Computed values

Q: What does GGA-PBE give for a monoclinic ZrO$_{2}$(0 0 1) slab [P2$_{1}$/c, no. 14] (slab thickness = 5.2 Å) (remark: doubtful: it includes the strain energy of another functional's geometry)?
A: The surface energy γ is 1.12 J m⁻².
Experiment gives ZrO2 (monoclinic, P21/c) a mean surface energy of 2.9 J/m² (surface enthalpy, hydrated surface, averaged over facets, calorimetry on nanoparticles).

Q: What does GGA-PBEsol give for Sn$_{3}$C$_{2}$Ge [P3m1, no. 156]?
A: The density of states within about 0.4 eV of the Fermi energy is 0.206 states/eV per atom.